WC predicts that the CdZn2O3(100) surface [I-4m2] (9.9 Å film) has an E_vac − E_CBM of 4.6 eV.
hybrid DFT (HSE06) gives the K5AuP2(11-20) surface [R-3m] (5.6 Å film) an E_vac − E_CBM of 1.5 eV.
HSE06+D3 gives a sheet of ZrSnS4 [Cm] (1 layer) an E_vac − E_CBM of 6.0 eV.
DFT (r2SCAN) gives the CdZnO2(010) surface [Cmc21] (6.3 Å film) an E_vac − E_CBM of 5.0 eV.
optB88-vdW gives a 2D sheet of TiSnPt2Se8 [Cm] (2 layers) an E_vac − E_CBM of 5.1 eV.
DFT (r2SCAN) gives the KSmF4(001) surface [Pnma] (15.3 Å film) an E_vac − E_CBM of 4.2 eV.
r2SCAN+rVV10 predicts that a 2D sheet of Pt3TeSe5 [R3] (2 layers) (remark: doubtful) has an E_vac − E_CBM of 4.9 eV.
HISS gives the SrMg2CrN4(010) surface [Pmn21] (11.2 Å film) an E_vac − E_CBM of 2.0 eV.
hybrid DFT (HSE06) predicts that the RhAl3S6(11-20) surface [R-3] (9.0 Å film) has an E_vac − E_CBM of 5.5 eV.
DFT (r2SCAN) predicts that the antifluorite Mg2Ge(111) surface [Fm-3m] (14.7 Å film) has an E_vac − E_CBM of 2.6 eV.
r2SCAN+D4 predicts that the RaMg2S3(010) surface [Immm] (5.2 Å film) has an E_vac − E_CBM of 2.0 eV.
PBEsol+SOC predicts that a 2D sheet of MnPd2O6 [P-31m] (1 layer) has an E_vac − E_CBM of 6.4 eV.